Crystal & Symmetry & Functional & Remark & Formation energy [eV/atom] \\
\hline
BaAgO4 & P-1 & LAK & doubtful: it includes the strain energy of another functional's geometry & -1.11 \\
fluorite-type PtSn2 & Fm-3m & MACE-MPA-0 (machine-learned potential) & - & -0.47 \\
La3Tl2Zn & P-3m1 & PET-OMat-S (machine-learned potential) & - & -0.37 \\
Hg4STe3 & P3m1 & MS1 & - & -0.18 \\
TiZr5N6 & P4/mmm & OFR2 & - & -1.95 \\
TaRuN & P4/nmm & r²SCAN & - & -0.69 \\
LiTlZrF6 & P312 & r2SCAN+rVV10 & - & -3.39 \\
Ca2AsPS6 & R3 & SCAN & doubtful: it includes the strain energy of another functional's geometry & -1.10 \\
TaNi3 & Pm-3m & rev-vdW-DF2 & - & -0.20 \\
La3YTeSe3At4 & Cm & HSE06+D3(BJ) & - & -1.92 \\
YV2Ge2 & I4/mmm & LDA & - & -0.61 \\
Nd3SrN & Pm-3m & PBEsol & - & -0.35 \\
HfNi2Cu & I4/mmm & LAK & - & -0.27 \\
AlB3P2Sb2 & Cmm2 & HSE06 & - & 0.14 \\
Li2HgSiSe4 & I-4 & r²SCAN & - & -0.84 \\
Lu3ZrO & Pm-3m & OFR2 & - & -1.11 \\
Ba2Nb2Se2OF2 & I4/mmm & r²SCAN & - & -2.44 \\
Sc4Si3 & I-43d & SG4 & - & -0.80 \\
TiTaGe & P4/nmm & mBEEF & - & -0.42 \\
Rh3Zn & P4/mmm & r2SCAN+SOC & - & -0.16 \\
GaAl3AsSb3 & R3m & PBEsol & - & -0.17 \\
Sc4C2SbTe & P-6m2 & LDA & doubtful: it includes the strain energy of another functional's geometry & -0.89 \\
Mg2La3Ag & P4/mmm & PET-OMat-S (machine-learned potential) & - & -0.16 \\
GaAlAsN & P3m1 & RPA@r2SCAN & - & -0.32 \\